crystal  space group  case  method  density of electronic states g(E) within roughly 0.4 eV on either side of the Fermi level [states/eV per atom]
Mg2Pd5Au5  C2/m  V_Mg[0], supercell of 36 atoms  DFT (r2SCAN)  0.391
Pt3Pd7  P-1  Ag_Pd (site 1 of 4), 1 out of 21  optB88-vdW  1.581
Y5Hf3N8  R-3m  Hf_i[0], supercell of 32 atoms  TM  0.230
ZrNi4Ag  F-43m  -  r²SCAN+rVV10  0.684